When an H atom (neighbours Zn at 1.66 Å (which has 3 O), Zn at 1.76 Å (3 O); nearest O at 2.67 and 2.84 Å) at an O vacancy holding one H (charge 0; as H on metal; the missing O was bonded to 1 Ga and 3 Zn; nearest metals Zn at 1.8 Å, Zn at 2.0 Å, Ga at 2.2 Å, Zn at 2.5 Å and Zn at 3.2 Å) in amorphous In-Ga-Zn oxide (In:Ga:Zn = 1:3:6) is calculated with HSE06 on r2SCAN geometries (remark: a learned potential made the glass; this form is never the stable one in HSE06), the atomic s spin population ρ_s in the PAW sphere is 0.015 electrons.
When an O atom (neighbours Zn at 2.12 Å (which has 4 O), In at 2.12 Å (5 O), In at 2.16 Å (3 O), Zn at 2.27 Å (4 O); 2.98 Å from the defect) at an O vacancy holding one H (charge 0; as H on metal; the missing O was bonded to 1 In, 1 Ga and 1 Zn; nearest metals In at 1.5 Å, Ga at 1.8 Å, Zn at 2.2 Å, Zn at 3.4 Å and Zn at 3.5 Å) in InGaZnO4 (amorphous, low density, 5.24 g/cm³) is calculated with HSE06 on r2SCAN geometries (remark: a learned potential made the glass; this form is never the stable one in HSE06), the atomic s spin population ρ_s in the PAW sphere is 0.007 electrons and the p contribution to the atom's net spin in its projector augmented-wave (PAW) sphere is 0.037 electrons.
We ran DFT-r2SCAN on an O atom (neighbours Ga at 1.83 Å (which has 4 O), Ga at 1.90 Å (3 O), In at 2.22 Å (6 O); 3.27 Å from the defect) at an O vacancy holding one H (charge 0; as H on metal; the missing O was bonded to 1 In, 1 Ga and 1 Zn; nearest metals Ga at 1.8 Å, Zn at 2.2 Å, In at 2.5 Å, Zn at 3.2 Å and Ga at 3.2 Å) in amorphous multicomponent oxide with In, Ga and Zn cations in a mole ratio of 1:2:1 (remark: a learned potential made the glass; this form is never the stable one in HSE06) and found that its atomic s spin population ρ_s in the PAW sphere is 0.010 electrons and its p contribution to the atom's net spin in its projector augmented-wave (PAW) sphere is 0.052 electrons.
We ran HSE06 on r2SCAN geometries on an In atom (neighbours O at 2.07, 2.12, 2.15 and 2.23 Å; nearest metal Ga at 2.98 Å; 2.04 Å from the defect) with the most spin in its sphere at an O vacancy with one H 2.3 Å away (charge 0; as H on metal; the missing O was bonded to 3 In and 1 Zn; the metals nearest to the vacant site are In at 1.9 Å, In at 2.0 Å, In at 2.7 Å, Zn at 2.7 Å and In at 3.4 Å) in amorphous multicomponent oxide with In, Ga and Zn cations in a mole ratio of 5:1:3 (remark: a learned potential made the glass; the structure isn't a minimum in HSE06; this form is never the stable one in HSE06) and found that its atomic s spin population ρ_s in the PAW sphere is 0.057 electrons, its p contribution to the atom's net spin in its projector augmented-wave (PAW) sphere is 0.058 electrons and its on-site d spin population (PAW sphere) is 0.010 electrons.
We ran DFT-r2SCAN on an O atom (neighbours Ga at 1.86 Å (which has 4 O), Ga at 1.87 Å (3 O), Zn at 2.00 Å (4 O); 3.33 Å from the defect) at an O vacancy holding one H (charge 0; as H on metal; the missing O was bonded to 1 Ga and 2 Zn; nearest metals Zn at 1.7 Å, Ga at 1.8 Å, Zn at 2.1 Å, Zn at 3.1 Å and Zn at 3.2 Å) in amorphous In-Ga-Zn oxide (In:Ga:Zn = 1:1:4) (remark: a learned potential made the glass; it may ionize in a larger cell; this form is never the stable one in HSE06) and found that its atomic s spin population ρ_s in the PAW sphere is 0.007 electrons and its p contribution to the atom's net spin in its projector augmented-wave (PAW) sphere is 0.059 electrons.